First-principles data

Calculations on a Be dopant on a Si site in quartz (SiO₂) (P3₂21) (charge -1, spin 1/2, about C1 symmetry, nucleus: O with 1 Si at 1.61 Å and 1 Be at 1.65 Å, with the most spin) with r2SCAN on HSE06 geometries yield a ∫(ρ↑ − ρ↓) dV over the atom's Voronoi cell of 0.477 electrons.
Calculations on O at an interstitial site next to a substitutional N dopant in Si (charge 0, spin 1/2, about C1 symmetry, nucleus: Si with 3 Si at 2.32 to 2.33 Å, with the most spin) with r2SCAN on HSE06 geometries yield a ∫(ρ↑ − ρ↓) dV over the atom's Voronoi cell of 0.560 electrons.
Calculations on a Mg dopant on a Hf site in monoclinic HfO₂ (P2₁/c) (charge -1, spin 1/2, about C1 symmetry, nucleus: O with 3 Hf at 2.04 to 2.18 Å, 2.71 Å from the atom with the most spin) with r2SCAN on HSE06 geometries (remark: this charge is never the stable one) yield a ∫(ρ↑ − ρ↓) dV over the atom's Voronoi cell of 0.060 electrons.
With HSE06, we obtain for a N-site vacancy next to a Si-on-N antisite defect in β-Si₃N₄ (P6₃/m) (charge +1, spin 1/2, on the N site with 3 Si at a mean 1.73 Å and the N site with 3 Si at a mean 1.74 Å, about C1 symmetry, nucleus: Si with 2 N at 1.79 to 1.82 Å and 1 Si at 2.22 Å, 2.62 Å from the atom with the most spin) a ∫(ρ↑ − ρ↓) dV over the atom's Voronoi cell of 0.161 electrons, a PAW-sphere s spin population of the atom of -0.007 electrons, a p-orbital spin population in the atom's PAW sphere of 0.018 electrons and a N_d↑ − N_d↓ in the atom's PAW sphere of 0.035 electrons.
With PBEsol on HSE06 geometries, we obtain for a Fe dopant on a Si site in 4H-SiC (4H polytype, charge +1, spin 3/2, on the hexagonal site of Si, about C3v symmetry, nucleus: Si with 4 C at 1.87 to 1.89 Å, 3.13 Å from the atom with the most spin, mean of 3 alike) (remark: the ground state is unsure; not a gapped ground state in this method) a ∫(ρ↑ − ρ↓) dV over the atom's Voronoi cell of 0.026 electrons.
With HSE06, we obtain for Cu at an interstitial site in zinc-blende Si₀.₅Ge₀.₅ (F-43m) (an ordered alloy, charge 0, spin 1/2, about Td symmetry, nucleus: Ge with 4 Si at 2.40 to 2.41 Å, 4.86 Å from the atom with the most spin, mean of 4 alike) (remark: probably depends on the cell's size) a ∫(ρ↑ − ρ↓) dV over the atom's Voronoi cell of 0.024 electrons, a PAW-sphere s spin population of the atom of 0.009 electrons and a p-orbital spin population in the atom's PAW sphere of 0.008 electrons.